First-principles data

r²SCAN run on Bi2CaF10Sr6 (#139) finished: volume = 19.7 Å³ per atom
r2SCAN's bands fitted to HSE06's (with spin-orbit coupling) run on Si2W (#180) finished: band gap of the bands used, in HSE06 with spin-orbit coupling, negative for an overlap = 0.21 eV
r2SCAN+rVV10 run on SnTe3 (#123) finished: volume = 31.8 Å³ per atom
derived from AMSET without the carriers' screening of phonons (r2SCAN's bands fitted to HSE06's, with spin-orbit coupling), and from the phonons' Boltzmann equation (r2SCAN+rVV10) run on Cu2Se3Ti (#59), temperature: 300 finished: peak figure of merit with holes at 600 K for the lattice scaled from 300 K = 0.59
r²SCAN run on Fe2S3Zn (#36) finished: formation energy = -0.64 eV per atom
r2SCAN with independent particles and G0W0's gap, at long wavelengths run on AlO4W (#12) finished: long-wave birefringence by independent particles = 0.413, long-wave refractive index by independent particles = 2.26
r²SCAN run on AlB8Sc3 (#191) finished: magnetic moment = 0.00 μB per atom
r2SCAN+rVV10 run on Al2MgN4Si (#121) finished: formation energy = -1.52 eV per atom
r2SCAN+rVV10 run on Al2As3Tl (#36) finished: volume = 24.8 Å³ per atom
r²SCAN run on IrK2O6V(210) surface (#225) finished: surface energy = 0.62 J/m²
r2SCAN+rVV10 run on cubic BAs (F-43m) finished: formation energy = -0.12 eV per atom
r²SCAN run on Zn3GaO3N (P3m1), temperature: 300 finished: lattice thermal conductivity along c at 300 K by the Boltzmann equation in r2SCAN = 33.75 W/(m K)
vdW-DF-cx run on W2MoB3 (Cmcm) finished: magnetic moment = 0.00 μB per atom
r²SCAN run on ReTa2W (#129) finished: magnetic moment = 0.00 μB per atom
r2SCAN+U+rVV10 run on F2NiO6S2 (#147) finished: bulk modulus = 26 GPa
r2SCAN+rVV10 run on AlBr4Cl2H8LiO8Zn3 (#1) finished: volume = 13.6 Å³ per atom